ScSi deposited by thermal ALD on Sc/Si-terminated ScSi(010) (axes c < a < b), ScCl3 then SiHCl3 then H2, doses: 10 Pa for 2 s then 100 Pa for 10 s then 100 Pa for 10 s, with 5 s purges | a mean-field microkinetic model on r2SCAN+rVV10//rev-vdW-DF2 (worse than guessing on published processes) (remark: this model missed its lab check; the model has no silicide that is richer in Si; some by-products' volatility is assumed; saturation is unsure, as dense layers rebuild the surface; no growth of ScSi; that may be false, as this functional puts deposition too far uphill) | net Sc loading per cycle at T = 200 °C 0.00 atoms/nm² | net Sc loading per cycle at T = 300 °C 0.00 atoms/nm² | net Sc loading per cycle at T = 400 °C 0.00 atoms/nm²